{"formula": "low quartz (silicon(IV) oxide)", "case": "Si-site C neighboring a H interstitial, charge -1, C1 symmetry, local vibrational mode: the highest of 6, mainly a stretch of C-H", "xc": "r²SCAN", "harmonic frequency ω [cm^-1]": 3008, "wavenumber ν̃ in the harmonic approximation for ²H on the defect's H site [cm^-1]": 2237, "harmonic frequency with ¹³C substituted for ¹²C at the defect C atom [cm^-1]": 2997}
{"formula": "EtI adsorbed on 4H-SiC(0001), with one OH on each top Si atom", "case": "intact molecule, surface coverage 1.02 nm^-2", "xc": "ωB97M-V//r2SCAN+rVV10", "remark": "not checked against measurements; an idealized termination", "adsorbate binding energy E_b (more negative = stronger binding) [eV]": -0.41}
{"formula": "amorphous indium-zinc oxide (1:1 In:Zn)", "case": "O atom (bonded to 2 In and 2 Zn at 1.95 to 2.48 Å), pristine, quenched model 3", "xc": "r2SCAN with semicore states", "remark": "such values missed their lab check; a learned potential made the glass", "C_Q (e²qQ/h) of ¹⁷O [MHz]": 5.69}
{"formula": "gaseous TiCl3(OSiH3)", "case": "name: trichloro(siloxo)titanium", "xc": "binary-encounter-Bethe (BEB) theory on Hartree-Fock orbitals with an ωB97M-V threshold", "remark": "not checked against measurements; Hartree-Fock's electronic state may differ from DFT's", "total electron ionization cross section at 100 eV [Å²]": 16.1, "total electron ionization cross section at 200 eV [Å²]": 12.8, "total electron ionization cross section at 500 eV [Å²]": 7.51, "total electron ionization cross section at 1000 eV [Å²]": 4.55}
{"formula": "amorphous Al2O3 with 7.2 OH per nm²", "case": "surface O atom (bonded to H and Al, and to W of the adsorbate; 0.6 Å below the adsorbate-free surface's top heavy atom) beside reacted W(NtBu)2(NMe2)2 (turned into C12H31N4W (with H from the slab, on O)), coverage 0.45 per nm²", "xc": "r2SCAN on r2SCAN+rVV10 geometries", "remark": "one small patch, and a learned potential made the glass; the surface is metastable, as it has a lower form; other products may be lower", "net Bader charge of the oxygen atom in the ground state [e]": -1.39, "Bader charge on core-ionised O, counting the hole's positive charge [e]": -0.90}
{"formula": "interstitial oxygen impurity at an asymmetric coincidence boundary (Σ33, 33.6°) with (-2 -13 5)/(-3 -3 2) planes in bcc molybdenum", "case": "site ranked 47 of 90 by stability with a machine-learned interatomic potential (1 = most stable), 0.72 solute atoms/nm²", "xc": "PBEsol + Landauer transport", "remark": "the same calculation in r2SCAN missed its lab check on pure metals' clean boundaries", "added area-specific resistance vs. the undoped boundary [fΩ m²]": 0.043, "Sharvin-corrected specific resistance [fΩ m²]": 0.856, "mean electron reflectivity seen from the (-2 -13 5) grain [%]": 52.2, "mean electron reflectivity seen from the (-3 -3 2) grain [%]": 51.4, "Landauer conductance per unit area [×10¹⁵ S/m²]": 0.6051}
{"formula": "a shorted capacitor of polar (Pca21) HfO2 (111) between Mo-ended MoN(0001) electrodes", "case": "6 cation planes thick, NiAs-type MoN strained to fit the film, abrupt single-domain model, polarization counted from cubic fluorite", "xc": "TASK on r2SCAN+rVV10 geometries", "remark": "the same calculation in r2SCAN+rVV10 missed its lab check; the electrode is strained by up to 5.9%; includes any change in the interface's bonding", "ferroelectric modulation of the electron barrier height (polarisation away from minus towards the electrode) [eV]": 0.12}
{"formula": "O vacancy near the amorphous HfO2/amorphous InGaZn4O7 interface", "case": "0.2 Å into the amorphous HfO2 from interface 1, total charge 0, reaction: the O vacancy + H2 → 2 H on its cations", "xc": "RPBE", "remark": "one path at one site in one model; not checked against measurements", "ΔE = E_final − E_initial [eV]": -1.22}
{"formula": "SrTiO3 (perovskite)", "case": "(110) film at +1% biaxial strain, space group Cc, pseudocubic axes a ≤ b, single domain at 0 K and fixed strain", "xc": "GGA-PBEsol", "remark": "the same calculation in r2SCAN+rVV10 missed its lab check; a very soft mode makes the permittivity uncertain normal to the film; the cell is polar, so this may be a frozen ferroelectric's response; omits the quantum motion that keeps real SrTiO3 non-polar", "mean static dielectric constant ε_0": 237, "out-of-plane static κ": 234, "static relative permittivity along the a axis": 307, "static dielectric tensor component ε_bb": 307, "static permittivity parallel to the c axis": 96.7}
{"formula": "IrSi", "sg": "Pnma", "case": "free-standing 1.11 nm thick (100) film, 12 atomic layers, both faces Si-terminated and cut 1.00 Å above the next Ir layer", "xc": "RPBE on rescaled r2SCAN geometries", "remark": "not checked against measurements", "formation energy per atom relative to the parent bulk crystal at 0 K [eV/atom]": 0.376, "excess energy per unit nominal surface area at 0 K [J/m^2]": 2.32}
{"formula": "amorphous indium-gallium oxide (3:1 In:Ga)", "case": "O atom (bonded to 1 In and 2 Ga; 2.72 Å from the defect) at an O vacancy (charge 0; the missing O was bonded to 2 In and 2 Ga; nearest metals Ga at 1.8 Å, In at 1.9 Å, Ga at 2.2 Å, In at 2.7 Å and Ga at 3.3 Å)", "xc": "LAK on r2SCAN geometries", "remark": "such values missed their lab check; a learned potential made the glass; it may ionize in a larger cell", "C_Q (e²qQ/h) of ¹⁷O [MHz]": 4.49}
{"formula": "Rh(acac)(CO)2 adsorbed on Rh(111) precovered with 10.2 H per nm²", "case": "1.57 nm² cell, acac: acetylacetonate", "xc": "RPBE//rev-vdW-DF2", "remark": "the same calculation in rev-vdW-DF2 missed its lab check on clean surfaces", "adsorption energy ΔE_ads (exothermic negative) [eV]": -0.40, "adsorption energy relative to that on the clean surface (positive = destabilized) [eV]": 0.27}